Q: What does r2SCAN+rVV10 give for a C atom (bonded to 3 H and C; one of 2 alike) of intact adsorbed AlMe2(OiPr) on dehydrated a-SiO2 surface carrying free OH groups (1.4 per nm²) alongside strained, exposed Si atoms (surface coverage 0.69 nm⁻²) (remark: one small patch, and a learned potential made the glass; the surface is metastable, as it has a lower form; at best metastable, as a reacted form is lower)?
A: The bond length C-H is 1.09 Å, the bond length C-C is 1.51 Å and the height above the adsorbate-free surface's top heavy atom is 1.7 Å.